compound & symmetry & system & functional & remark & result \\
\hline
strontium iron cobalt silicide SrFeCoSi$_{2}$ & I-4m2, #119 & (100) surface, film 5.9 angstroms in thickness & HSE06 & doubtful & work function φ 3.41 eV \\
HfPd$_{4}$Au$_{4}$ intermetallic & I4/mmm, #139 & (110) surface, film 12.2 angstroms in thickness & PBEsol & - & surface energy 1.34 J/m2 \\
silver scandium aluminum oxide Ag$_{3}$ScAl$_{2}$O$_{6}$ & C2/m, #12 & - & PBEsol+D3(BJ) & - & one-third of the trace of the high-frequency dielectric tensor 6.233; directionally averaged long-wavelength refractive index 2.497 \\
barium lanthanum telluride BaLaTe$_{2}$ & P6$_{3}$/mmc, #194 & neutral La vacancy defect (Vac$_{La}$), calculated in a cell of 32 atoms & HSE06 & - & DOS near E$_{F}$ (about ±0.4 eV) 0.316 states/eV per atom \\
Cd3S2Te & P3m1 & neutral Cd vacancy (next to 4 S), 24-atom cell & HSE06 & - & theoretical largest energy gap near the Fermi level 1.461 eV; theoretical occupied-unoccupied gap 0.000 eV \\
InGaAl₂P₄ & I4̄2m, no. 121 & - & r²SCANh & - & theoretical largest energy gap near the Fermi level 2.427 eV; theoretical occupied-unoccupied gap 2.427 eV \\
indium gallium nitride In$_{6}$GaN$_{7}$ & R-3, #148 & Hg replacing In (Hg$_{In}$), 1/12 substitution & optB88-vdW & doubtful: it includes the strain energy of another functional's geometry & ΔE$_{sub}$ 2.78 eV \\
magnesium zinc oxide MgZn$_{2}$O$_{3}$ & P-3m1, #164 & neutral Zn vacancy defect (Vac$_{Zn}$), 24-atom cell, μ$_{i}$ = μ$_{i}$(pure element) & MACE-MPA-0+D3(BJ) (machine-learned potential) & - & defect formation enthalpy ΔH$_{f}$ 4.03 eV \\
Ti2TaC2N & P-3m1 & (10-10) surface, 10.6 Å film & PBEsol & - & work function φ 4.05 eV \\
W$_{2}$RuIr$_{4}$Cu intermetallic & P3m1, #156 & - & PBEsol & - & heat of formation -0.08 eV/atom \\
Mg2Cd3ZnS6 & P3m1 & Cu substituting for Cd (site 1 of 3), 1 in 12 & r²SCAN+rVV10 & doubtful: the moment doesn't fit the electron count, so bands are partly filled on this k-mesh & total spin magnetic moment of the cell 0.826 μ_B; largest atomic spin magnetic moment 0.360 μ_B \\
HgCu$_{2}$GeS$_{2}$Se$_{2}$(110) surface & Fmm2, #42 & film 14.0 angstroms in thickness & r2SCAN & - & surface energy 0.60 J/m2 \\
Sc$_{6}$Ru$_{5}$Co intermetallic & Immm, #71 & (001) surface, film 13.4 angstroms in thickness & r2SCAN & - & avg. NN distance r$_{NN}$ 2.709 Å; geometric slab thickness excluding atomic radii 11.16 Å; shortest interatomic distance d$_{min}$ 2.679 Å \\
BaRh$_{2}$In intermetallic & P6$_{3}$/mmc, #194 & (10-10) surface, film 8.0 angstroms in thickness & BEEF-vdW & - & work function φ 3.37 eV \\
Ta4GaAlC2 & P-6m2 & N substituting for C, 1 in 8 & HSE06 & - & DOS near E$_{F}$ (about ±0.4 eV) 0.288 states/eV per atom \\
rhodium silicide Rh$_{2}$Si & Pnma, #62 & (100) surface, film 10.7 angstroms in thickness & PBEsol & - & DOS near E$_{F}$ (about ±0.2 eV) 0.806 states/eV per atom \\
silver tin selenide Ag$_{3}$SnSe$_{3}$ & R-3, #148 & Ge replacing Sn (Ge$_{Sn}$), 1/4 substitution & r2SCAN & - & lattice parameter along the a axis 7.321 Å; c-axis lattice parameter 21.37 Å; mean dopant–neighbour distance over the 6 closest atoms 2.879 Å; per-atom volume change ΔV/V$_{0}$ -0.754 % \\
strontium hafnium lead oxide Sr$_{2}$HfPbO$_{6}$ & P2$_{1}$/c, #14 & - & SevenNet-0+D3(BJ) (machine-learned potential) & - & frequency of the lowest Γ-point optical mode (negative values denote imaginary frequencies) 72.81 cm^-1 \\
Zr$_{2}$CoNi intermetallic & P2$_{1}$/m, #11 & (010) surface, film 8.0 angstroms in thickness & EAM (force field) & - & surface energy 2.00 J/m2 \\
CaHf3N4 & P63/mmc & neutral Hf interstitial, 48-atom cell & r2SCAN & - & DOS near E$_{F}$ (about ±0.4 eV) 0.240 states/eV per atom \\
vacancy-ordered double perovskite PdRb$_{2}$I$_{6}$(111) surface & - & film 6.4 angstroms in thickness & HSE06 & - & theoretical direct band gap 1.228 eV \\
MgLaZnIn intermetallic & F-43m, #216 & (110) surface, film 12.8 angstroms in thickness & MS-B86bl & doubtful: it includes the strain energy of another functional's geometry & surface energy 0.78 J/m2 \\
Mg$_{4}$RhPd$_{2}$Au intermetallic & R-3m, #166 & (11-20) surface, film 8.9 angstroms in thickness & PBEsol & - & DOS near E$_{F}$ (about ±0.2 eV) 0.416 states/eV per atom \\
Ba$_{2}$PtCu intermetallic & R3m, #160 & (11-20) surface, film 8.9 angstroms in thickness & r2SCAN & - & surface energy 0.56 J/m2 \\